Calculated properties

r2SCAN+SOC predicts that Cd3Zn2SeTe4 (Imm2) has an electron effective mass of 0.09 m_e.
OFR2 predicts that tetragonal Sc3PdGa2 intermetallic (#123) has a density of states within about 0.4 eV of the Fermi level of 0.545 states/eV per atom.
PBEsol gives Sn substituting for V in Sr2VN3 (C2/c) (1 in 4) a substitution energy of 5.65 eV.
HSE06 gives a neutral Sb vacancy defect (v_Sb) (next to 3 Cu) in hexagonal barium platinum copper antimonide (Ba2PtCuSb2) (#187) (24-atom supercell, referenced to the pure elements) (remark: doubtful: it includes the strain energy of another functional's geometry) a formation energy of 2.87 eV.
PBEsol predicts that a neutral Zr vacancy defect (v_Zr) in trigonal Zr3Co2Cu3 intermetallic (#157) (cell size N_atoms = 24) has a density of states within about 0.4 eV of the Fermi level of 0.780 states/eV per atom.
HSE06 gives a neutral Sc vacancy defect (v_Sc) (14-fold site) in hexagonal Sc6NiGa2 intermetallic (#189) (27-atom supercell, referenced to the pure elements) (remark: doubtful: it includes the strain energy of another functional's geometry) a formation energy of 2.23 eV.
vdW-DF3-opt1 predicts that a (010)-oriented film of CuGeSiP3 (~8 Å thick, indexed on the ordered crystal's axes, outermost P replaced by Sb) has a work function of 4.92 eV.
PBEsol gives Hf substituting for La (Hf_La) (site 1 of 2) in monoclinic La3Ag3Zn8 intermetallic (#12) (on 1 of 6 sublattice sites) a density of states within about 0.4 eV of the Fermi level of 0.593 states/eV per atom.
r²SCAN predicts that monoclinic ordered Na0.5Li0.5H3Si2O6 (#9) has a static dielectric constant of 5.3.
TM predicts that the (100) facet of tetragonal platinum boride (PtB) (#139) (7.6 Å slab) (remark: doubtful: it includes the strain energy of another functional's geometry) has a surface energy of 2.34 J/m2.
HSE06 predicts that monoclinic calcium zinc phosphide (CaZnP) (#12) (remark: doubtful: it includes the strain energy of another functional's geometry) has a formation energy of -0.82 eV/atom.
r²SCAN gives tetragonal chromium palladium antimonide (Cr2Pd9Sb) (#123) a lattice constant a of 3.948 Å and a lattice constant c of 11.73 Å.
r2SCAN+rVV10 gives hexagonal Sc3Ir2NiSn3 intermetallic (#189) a formation energy of -0.87 eV/atom.
PBEsol+DMFT gives orthorhombic MnCo3Pt7Ni5 intermetallic (#44) a largest lasting moment of a d shell in the paramagnet of 3.722 μB and a largest instantaneous moment of a d shell of 3.860 μB.
GAM gives neutral interstitial Li (Li_i) in triclinic KMgH9C2O10 (#2) (46-atom supercell, referenced to the pure elements) (remark: doubtful: it includes the strain energy of another functional's geometry) a formation energy of 1.58 eV.
r²SCAN gives monoclinic Fr2N2Br (#12) a formation energy of -0.90 eV/atom.
LDA gives the (010) surface of LiP (P21/c) (12.3 Å film) (remark: doubtful: it includes the strain energy of another functional's geometry) a surface energy of 0.89 J/m2.
revTPSS predicts that a neutral P vacancy defect (v_P) in cubic protactinium phosphide (Pa3P4) (#220) (cell size N_atoms = 28) has a density of states within about 0.4 eV of the Fermi level of 1.441 states/eV per atom.
r²SCAN gives hexagonal zirconium oxide (Zr3O) (#182) a density of states within about 0.4 eV of the Fermi level of 0.630 states/eV per atom.
r2SCAN+D3(BJ) gives a free-standing 2D crystal of orthorhombic hafnium selenide (HfSe5) (#63) (1L) a formation energy of -0.69 eV/atom.
r²SCAN gives tetragonal cesium silver copper chloride (Cs2AgCuCl6) (#139) a volume of 27.3 Å³/atom.
HSE06 predicts that tetragonal Ti6CuRhPt4 intermetallic (#139) has a formation energy of -0.79 eV/atom.
r²SCAN predicts that the (110) surface of Pb2CdSnTe4 (P4mm) (15.8 Å film) has a work function of 4.35 eV.
HSE12s predicts that a free-standing 2D crystal of monoclinic W2MoS4Te2 (#8) (1L) has a computed band gap of 1.97 eV.